DFT results

Mg₂SnGeN₄ (110) (Pc) by r²SCAN+rVV10 (remark: may be polar) → surface energy 2.11 J/m2
Hf₂₄SnSi₇O₆₄ (P4̄2m) by HSE06 → calculated band gap 6.17 eV
SrBi₄O₈ (P1̄) by r²SCAN → shear modulus 22 GPa, Young's modulus 55 GPa
Pd₂AgBi (Fm3̄m) by r²SCAN → volume 18.2 Å³/atom
MgCoNi (Cmcm) by r²SCAN → volume 13.1 Å³/atom
Ta₃In (331) (Fm3̄m) by r²SCAN → surface energy 2.18 J/m2
Ag₆HgSiSe₆ (Pmn2₁) by r²SCAN+rVV10 → volume 22.8 Å³/atom
HgIn₂Se₃ (C2/m) by r²SCAN+rVV10 → magnetic moment 0.00 μB/atom
PbTi₂O₆ (311) (Pbcn) by r²SCAN+rVV10 → surface energy 1.22 J/m2
Cu4ZnGe2S7 (Cc) by r²SCAN → formation energy -0.49 eV/atom
Mg₇PdSc₁₆O₃₂ (P4̄3m) by r²SCAN0 → formation energy -3.52 eV/atom
Nb₃Ge₂ (P4/mbm) by PBEsol → shear modulus 98 GPa, Young's modulus 252 GPa
BaMg5As4 (P-3m1) by r²SCAN → magnetic moment 0.00 μB/atom
Zr6CoAs2 (P-62m), (11-20) surface, no spin by r²SCAN → surface energy 1.65 J/m2
HgCdTe₂ (P4̄m2) by r²SCAN with spin-orbit coupling → overall share of the conduction edge's spins on one axis in r2SCAN 50 %, valley splitting of the valence edge in r2SCAN 0.000 meV
NaSr₂AlP₃ (C2/m) by r²SCAN+rVV10 → magnetic moment 0.00 μB/atom
La24ThTi11O60 (Pm) by HSE06 → calculated band gap with spin-orbit coupling 5.02 eV
AgScSe2 (P-3m1) by r²SCAN+rVV10 → calculated least direct gap 1.45 eV
FeB4 (Pnnm) by r²SCAN (remark: the magnetic order is undecided) → magnetic moment 0.04 μB/atom
Y₄BeBr₅ (C2/m) by r²SCAN+rVV10 → formation energy -1.49 eV/atom
Zn2GeSe4 (I-4) by r²SCAN → magnetic moment 0.00 μB/atom
PbFCl-type PrOCl (P4/nmm), interstitial H by the study of a defect (r²SCAN+rVV10, against HSE06's band edges) → defect's formation energy in mid-gap, under the growth that favours it 1.36 eV
AcMgGa2 (Pnma) by r²SCAN → volume 25.2 Å³/atom
Nd2CoGe2 (C2/m) by r²SCAN → density 7.49 g/cm³, energy above competing phases 52 meV/atom, states at Fermi level 0.53 per eV per atom
ZrGe₂O₆ (Pbcn) by DD-RSH-CAM with spin-orbit coupling → calculated band gap 5.99 eV
Sm₃ThAs₄ (Cmmm) by r²SCAN+rVV10 → elongation of the equilibrium shape 1.02, flatness of the equilibrium shape 1.002, share of the equilibrium shape on its main form of face 67 %, mean surface energy of the equilibrium shape 0.92 J/m², formation energy of a 5 nm particle -1.571 eV per atom, sphericity of the equilibrium shape 0.81
C40 NbSi₂ (224̄3) (P6₂22) by LDA → work function 4.62 eV [experiment: NbSi2 (P6222): work function = 4.34 eV]
zinc-blende GaSb (311) (F4̄3m) by r²SCAN+rVV10 → surface energy 0.76 J/m2
OsGe₃₂Si₃₁ (110) (P4̄3m) by r²SCAN (remark: may be polar) → surface energy 1.44 J/m2
BaIn₂Sb₄ (Pnma) by r²SCAN+rVV10 → formation energy -0.50 eV/atom
LiPrP (001) (P4/nmm) by RPBE → adsorption energy of C by RPBE 2.57 eV
Sc₆Se₂S (P3̄1m) by r²SCAN+rVV10 → density 3.89 g/cm³, energy above competing phases 74 meV/atom, cohesive energy 5.01 eV/atom, states at Fermi level 0.64 per eV per atom